* tetragonal copper zinc tin sulfide [I-4], at 4 GPa: DFT (r2SCAN) hole effective mass m_h* harmonically averaged over directions 0.348 mₑ
* rhombohedral In2AlB2N5 [R3m]: DFT (PBEsol) (remark: doubtful) hole effective mass m_h* harmonically averaged over directions 0.479 mₑ
* K2BaSiSe4 [I-42m]: PBEsol+D3 hole effective mass m_h* harmonically averaged over directions 0.943 mₑ
* trigonal Ga5Al3Se7S [P3m1]: DFT (r2SCAN) hole effective mass m_h* harmonically averaged over directions 0.809 mₑ
* Zr3Si4C7 [R3m]: DFT (r2SCAN) hole effective mass m_h* harmonically averaged over directions 1.688 mₑ
* SiO2 [Cc], +3% shear strain between [010] and [001]: WC (remark: doubtful) hole effective mass m_h* harmonically averaged over directions 2.946 mₑ
* monoclinic ZrPtS4 [P2/m]: rSCAN hole effective mass m_h* harmonically averaged over directions 0.641 mₑ
* rhombohedral indium(III) fluoride [R-3c]: mBJ (remark: doubtful) hole effective mass m_h* harmonically averaged over directions 2.610 mₑ
* monoclinic FeNb2S6 [Cm], +0.8% uniaxial strain along [010]: DFT-LDA (remark: doubtful) hole effective mass m_h* harmonically averaged over directions 1.953 mₑ
* RuO4 [C2/c], at 3 GPa: SCAN (remark: doubtful) hole effective mass m_h* harmonically averaged over directions 2.268 mₑ
* beta-magnesium molybdate, +4.5% uniaxial strain along [100], other dimensions held: DFT (PBEsol) (remark: doubtful) hole effective mass m_h* harmonically averaged over directions 6.400 mₑ
* La3Li3Sb4 [I-43d]: DFT (r2SCAN) hole effective mass m_h* harmonically averaged over directions 0.422 mₑ
* monoclinic Na5NpO6 [C2/m], +1.5% biaxial strain in the (100) plane: hybrid DFT (HSE06) (remark: doubtful) hole effective mass m_h* harmonically averaged over directions 3.281 mₑ
* orthorhombic CsYHgSe3 [Cmcm], +1.5% uniaxial strain along [010]: TASK (remark: doubtful) hole effective mass m_h* harmonically averaged over directions 0.593 mₑ
* C2H4N2S2 [P21/c]: r2SCAN+D4 (remark: doubtful) hole effective mass m_h* harmonically averaged over directions 1.694 mₑ
* tetragonal B2CSe [I-42d]: mBEEF hole effective mass m_h* harmonically averaged over directions 0.338 mₑ
* Ga5Al3Te3Se5 [P3m1]: r2SCAN+D3(BJ) hole effective mass m_h* harmonically averaged over directions 0.300 mₑ
* trigonal Ac2SeTeBr2 [P-3m1]: DFT (r2SCAN) hole effective mass m_h* harmonically averaged over directions 0.394 mₑ
* orthorhombic SrBa3Ti4O12 [Amm2]: DFT (r2SCAN) (remark: doubtful) hole effective mass m_h* harmonically averaged over directions 1.218 mₑ
* orthorhombic Au2CdGeS4 [Pmn21], -0.8% biaxial strain in the (100) plane: DFT (r2SCAN) (remark: doubtful) hole effective mass m_h* harmonically averaged over directions 0.777 mₑ
* triclinic C4H4GaI3N2 [P-1], -3.6% biaxial strain in the (010) plane, other dimensions held: rVV10 (remark: doubtful) hole effective mass m_h* harmonically averaged over directions 1.561 mₑ
* triclinic aluminium tantalate [P1], on the lattice of GaTaO4: DFT (r2SCAN) hole effective mass m_h* harmonically averaged over directions 2.945 mₑ
* rhombohedral CuTeBiSe [R3m]: DFT (PBEsol) (remark: doubtful: the gap is so narrow that the bands may be inverted) hole effective mass m_h* harmonically averaged over directions 0.259 mₑ
* orthorhombic InAl2As3 [Imm2], +2% uniaxial strain along [001]: DFT (PBEsol) hole effective mass m_h* harmonically averaged over directions 0.161 mₑ, energy relative to the unstrained structure 1.941 meV per atom, uniaxial stress (+ tensile, − compressive) 1.303 GPa